Within HSEsol, triclinic Cd2O12PdPtSm4 in P-1 (remark: 4f levels left out) is found to have a calculated E_g of 2.75 eV.
cubic Ir2OTi4 in Fd-3m was studied in r2SCAN (remark: the magnetic order is undecided), where its maximum on-site magnetic moment equals 0.11 Bohr magnetons, its magnetization equals 0.08 T, its abs(P(E_F)) equals 26 % and its energy by which FM order is favored over the best competing order equals 1.6 meV per magnetic atom.